Simulation summary

Si6GeC5 (space group P31m) by AM05 (remark: doubtful: it includes the strain energy of another functional's geometry) → energy of mixing from SiC and SiGe in the P63mc structure 198.1 meV/atom
Sc3In3YN7 (space group R3m) by r2SCAN → volume 12.4 Å³/atom
KInP2S6 (space group Imm2) by vdW-DF3-opt1 → energy of mixing from InPS3 and KPS3 in the Immm structure -1.626 meV/atom
ordered Ga0.875Al0.125S (space group P3m1), under uniaxial strain of +1% in the [11-20] direction by HSE06+D3(BJ) → theoretical smallest direct gap 2.682 eV, energy relative to the unstrained cell 0.737 meV/atom, uniaxial stress, positive in tension 1.127 GPa
MgAsTe (space group Pmn21) by r²SCAN+rVV10 → density of states within about 0.2 eV of the Fermi level 0.420 states/eV per atom
SrVO2 (space group R-3m), using the CaVO2 cell parameters by r2SCAN (remark: without LO-TO splitting) → highest zone-center phonon frequency 507 cm-1
VRh (space group Cmmm) by LDA → lowest optical phonon at the zone centre (negative if imaginary) 142.4 cm⁻¹
rhombohedral BaTiO3, under uniaxial strain of +1.5% in the [11-20] direction by HSE06 → theoretical band gap 3.69 eV; vs measured: unstrained BaTiO3 (P4mm): band gap = 3.4 eV (bulk)
Cu2CdSnS2TeSe (space group P1) by MACE-MPA-0 (machine-learned potential) → volume 24.8 Å³/atom
LaSc2In (space group P4/mmm) by MACE-MPA-0 (machine-learned potential) → volume 26.9 Å³/atom
NaCl-type HgS by rVV10 → density of states within about 0.2 eV of the Fermi level 0.514 states/eV per atom, mean Fermi velocity 5.195 10⁵ m/s
SiS2F5 (space group C2/m) by LDA (remark: doubtful: it includes the strain energy of another functional's geometry) → formation energy -2.25 eV/atom